[LAK] cubic Mo-Pt compound MoPt3 in Pm-3m: net magnetization = 0.55 μB per atom